Calculated properties

AuBa2N in R3m / HSE06 / calculated lowest direct bandgap: 1.415 eV
Al2GeN4Zn in I-42m / HSE06 / calculated lowest direct bandgap: 4.246 eV
GeH6K2 in Fm-3m, on the lattice of K2SiH6 / MS2 / calculated lowest direct bandgap: 1.966 eV
PtSe6SnTi in Cm / DD-RSH-CAM / calculated lowest direct bandgap: 1.147 eV